Computed values

TaRuCoGa (F-43m), neutral Ru-on-Co antisite, 32-atom cell / DFT-PBEsol / near-Fermi-level density of states (DOS, window half-width ≈ 0.4 eV) 0.550 states/eV per atom / degree of spin polarisation around EF 39.64 % / net spin magnetization integrated over the cell 6.83 μ_B / maximum site-projected spin moment 0.811 μ_B
Ag2CuSn (Pm) / PET-MAD-S 1.6 (machine-learned potential) / Hill-averaged shear modulus GH 22.47 GPa / polycrystalline Young's modulus (Hill) 62.22 GPa / Poisson's ratio (Voigt–Reuss–Hill average) 0.384
Cs2TeCl4I2 (I4/mmm) / DFT-PBEsol / formation enthalpy -1.3 eV atom⁻¹
HfNi3Zn2 (P-3m1), substitutional In on the Zn site (next to 3 Hf, 8 Ni and 3 Zn), 1 in 12 / hybrid DFT (HSE06) / near-Fermi-level density of states (DOS, window half-width ≈ 0.4 eV) 0.431 states/eV per atom
F8InPd2 (C2/m), neutral F vacancy (site 3 of 3), 33-atom cell, from the pure elements / DFT (r2SCAN) / E_form 3.0 eV
CaGeSr (110) surface (F-43m), 5.2 Å film / hybrid DFT (HSE06) / calculated band gap 0.6 eV
Ag5LaZn7 (100) surface (C2), 13.7 Å film / hybrid DFT (HSE06) / work function Φ 4.0 eV
IMnO6Rb (P312), neutral O vacancy, 27-atom cell / hybrid DFT (HSE06) / calculated max. energy gap near EF 1.973 eV / calculated occupied-unoccupied gap 1.973 eV / net spin magnetization integrated over the cell 9 μ_B / maximum site-projected spin moment 2.957 μ_B
Sr4Hf3TiO12 (P-1), F substituting for O (site 5 of 6), 1 in 24 / hybrid DFT (HSE06) (remark: doubtful) / net spin magnetization integrated over the cell 0.500 μ_B / maximum site-projected spin moment 0.341 μ_B
AgCaInY (F-43m) / DFT (r2SCAN) / near-Fermi-level density of states (DOS, window half-width ≈ 0.4 eV) 0.485 states/eV per atom
Co3SiTa2 (10-10) surface (P6_3/mmc), 4.2 Å film / hybrid DFT (HSE06) (remark: doubtful: it includes the strain energy of another functional's geometry) / surface formation energy 3.2 J/m^2
Br2In (001) surface (Pnna), 10.3 Å film / HISS / CBM depth below vacuum 3.4 eV